Sr3Au2Ge2, (001) film, about 14 Å thick (on the ordered crystal's own axes), with Ca for the outermost Sr
functional: r²SCAN
electron work function: 3.4 eV